DFT results

## SiGe3C4 (Pm)
rSCAN results
remark: doubtful: it includes the strain energy of another functional's geometry
energy of mixing ΔE_mix (reference states: SiC and GeC, both in space group Ama2): 34.04 meV/atom